Compound; Space group; Case; Theory; Remark; S (900 K, doping 1e+18 cm⁻³) [uV/K]; S (900 K, doping 1e+19 cm⁻³) [uV/K]; S (900 K, doping 1e+20 cm⁻³) [uV/K]; S (900 K, doping 1e+21 cm⁻³) [uV/K]
RhSi₃P₃; #4; holes; r2SCAN with spin–orbit coupling; -; 704; 512; 315; 128
BiCuO₂; #12; holes; r2SCAN with spin–orbit coupling; The undoped crystal's own electrons and holes change the coefficient by 10 μV/K or more up to 10¹⁹ per cm³ at 900 K, and the second set's often at heavier doping and lower temperature too. Those values, of which some even have their sign reversed, hang on the gap, and on giving electrons and holes the same relaxation time. r2SCAN usually makes a gap too narrow. HSE06 gives these bands a gap of 1.86 eV; -249; 578; 447; 252
DyPdSb; #186; holes; r2SCAN with spin–orbit coupling; The undoped crystal's own electrons and holes change the coefficient by 10 μV/K or more up to 10²⁰ per cm³ at 300 K, up to 10²⁰ at 600 K and up to 10²⁰ at 900 K, and the second set's often at heavier doping and lower temperature too. Those values, of which some even have their sign reversed, hang on the overlap, and on giving electrons and holes the same relaxation time. In the DFT code and without spin-orbit coupling, HSE06 gives these bands no gap; -4; -3; 12; 50
ZnTe; #186; holes; r2SCAN with spin–orbit coupling; -; 599; 401; 212; 74